First-principles data

| Compound | Symmetry | Functional | Result |
|---|---|---|---|
| Nb₃Co₆Si₂ | No. 229 | r²SCAN | shortest Co–Si distance 2.32 Å; shortest Nb–Co distance 2.58 Å |
| Ag7Ge | Fm-3m | r²SCAN | distance between nearest silver atoms 2.90 Å; shortest Ag–Ge distance 2.90 Å |
| Ti₇Al | No. 225 | r²SCAN | shortest Ti–Al distance 2.89 Å; distance between nearest titanium atoms 2.89 Å |
| C₁₅H₁₅N₅O₄ | No. 2 | r2SCAN+rVV10 | shortest H–N distance 1.03 Å; shortest C–H distance 1.08 Å; shortest O–N distance 1.23 Å; distance between nearest nitrogen atoms 1.28 Å; shortest C–N distance 1.32 Å; shortest C–O distance 1.34 Å |
| Rh₄Zn₃Al | No. 123 | r²SCAN | shortest Rh–Al distance 2.56 Å; shortest Rh–Zn distance 2.57 Å |
| SrAgGaF₆ | No. 163 | r²SCAN | shortest Ga–F distance 1.90 Å; shortest Sr–F distance 2.46 Å; shortest Ag–F distance 2.47 Å |
| Ag₅Se | No. 189 | r²SCAN | distance between nearest silver atoms 2.91 Å; shortest Ag–Se distance 2.95 Å |
| Bi2O(PO4) | C2/c | r²SCAN | shortest P–O distance 1.53 Å; shortest Bi–O distance 2.12 Å |
| Y₃Mg₂C | No. 65 | r²SCAN | shortest Y–C distance 2.46 Å; distance between nearest magnesium atoms 2.99 Å |
| Sc2Cu6Al | P-3m1 | r²SCAN | distance between nearest copper atoms 2.43 Å; shortest Cu–Al distance 2.46 Å; shortest Sc–Cu distance 2.80 Å |
| Zn3B7O13Cl | F-43c | r²SCAN | shortest B–O distance 1.43 Å; shortest Zn–O distance 2.03 Å; shortest Zn–Cl distance 3.01 Å |
| Ti5Ta2FeCo2 | P4/mbm | r²SCAN | shortest Ti–Co distance 2.38 Å; shortest Ti–Fe distance 2.55 Å; shortest Ta–Co distance 2.71 Å |
| Ti₃RuPd₂ | No. 123 | r²SCAN | shortest Ti–Ru distance 2.63 Å; shortest Ti–Pd distance 2.69 Å |
| La₃Ir₂Ge₇ | No. 65 | r²SCAN | shortest Ir–Ge distance 2.44 Å; shortest La–Ge distance 3.11 Å |
| Ca₂Pd₅Ga₄ | No. 69 | r²SCAN | shortest Pd–Ga distance 2.48 Å; shortest Ca–Ga distance 3.22 Å |
| Y(TeO₃)Br | No. 62 | r²SCAN | shortest Te–O distance 1.85 Å; shortest Y–O distance 2.18 Å; shortest Y–Br distance 2.96 Å |
| La₃Mg₇Ag₄ | No. 12 | r²SCAN | shortest Mg–Ag distance 2.73 Å; shortest La–Ag distance 3.22 Å |
| Zr₁₂AgIn₃ | No. 123 | r²SCAN | shortest Zr–Ag distance 3.11 Å; distance between nearest zirconium atoms 3.11 Å; shortest Zr–In distance 3.15 Å |
| CaNi₂Ga₂ | No. 129 | r²SCAN | shortest Ni–Ga distance 2.37 Å; shortest Ca–Ni distance 3.12 Å |
| Fe₃GaSi₂ | No. 191 | r²SCAN | shortest Fe–Si distance 2.40 Å; shortest Fe–Ga distance 2.46 Å |
| Y₁₂Co₆Te | No. 204 | r²SCAN | distance between nearest cobalt atoms 2.16 Å; shortest Y–Co distance 2.67 Å; shortest Y–Te distance 3.54 Å |
| Ce2Ni7-type Y₂Ni₇ | - | r²SCAN | distance between nearest nickel atoms 2.41 Å; shortest Y–Ni distance 2.80 Å |
| Na₃Sc₃MoO₈ | No. 12 | r2SCAN+U | shortest Mo–O distance 2.03 Å; shortest Sc–O distance 2.11 Å; shortest Na–O distance 2.42 Å |
| ScPdAg2 | F-43m | r²SCAN | shortest Pd–Ag distance 2.83 Å; shortest Sc–Ag distance 2.83 Å; shortest Sc–Pd distance 2.83 Å |